DFT results

surface step RhCl(CO)2* → Rh(CO)2* + Cl* on the Si-terminated (011) facet of MnP-structured RhSi (axis convention b < a < c) at 12.6 Si/nm² precoverage, 1.58 nm² cell by harmonic transition-state theory on optB88-vdW//rev-vdW-DF2 (remark: the same calculation in rev-vdW-DF2 missed its lab check on clean surfaces' barriers; the surface itself rearranges; an adsorbed state may be short-lived; it may split as it lands; the saddle has no imaginary mode on a rigid slab; the search may have missed a lower arrangement of the layer; the saddle is mainly another motion than the bond's breaking; may be too fast, as any rise to the separated fragments isn't counted) => log10 k_f(200 °C) in s⁻¹ 11.9, log10 k_f(300 °C) in s⁻¹ 12.0, log10 k_f(400 °C) in s⁻¹ 12.1
Al(C2H5)2(Cp)(ads) → Al(C2H5)(Cp)(ads) + C2H5(ads) on Al3Sc(111) with Al/Sc termination by harmonic transition-state theory on optB88-vdW//rev-vdW-DF2 (remark: the same calculation in rev-vdW-DF2 missed its lab check on barriers; an adsorbate's ring lies on the surface, and has nearly left its metal) => log10 k_f(200 °C) in s⁻¹ 9.1, log10 k_f(300 °C) in s⁻¹ 9.8, log10 k_f(400 °C) in s⁻¹ 10.3